First-principles data

When an O atom (bonded to 2 Ga and 1 Zn; 3.68 Å from the defect) at an O vacancy (charge 0; the missing O was bonded to 2 In, 1 Ga and 1 Zn; nearest metals In at 1.8 Å, Zn at 1.9 Å, Ga at 2.2 Å, In at 2.7 Å and Zn at 3.2 Å) in amorphous InGaZnO4 is calculated with LAK on r2SCAN geometries (remark: such values missed their lab check; a learned potential made the glass), the oxygen-17 quadrupolar coupling C_Q is 5.12 MHz.